Compound	Symmetry	System	Functional	Surface formation energy [J/m2]
Cs16MgHg7I8Br24	Cm	(22-1) surface	DFT-r2SCAN	0.09
cubic La3MgO	Pm-3m, no. 221	(110) facet	r2SCAN+rVV10	1.24
monoclinic Mg2CdWO6	P21, no. 4	(010) facet	DFT-r2SCAN	1.19
orthorhombic Ta2Be3	Cmcm, no. 63	(110) facet	DFT-r2SCAN	3.02
tetragonal ordered ZnSe0.5S0.5	P-4m2, no. 115	(110) facet	r2SCAN+rVV10	0.80
orthorhombic TiPdGe	Pnma, no. 62	(210) facet	DFT-r2SCAN	1.55
cubic PbSn	F-43m, no. 216	(110) facet	r2SCAN+rVV10	0.59
CuAu2AsO4	P1	(101) surface	DFT-r2SCAN	0.39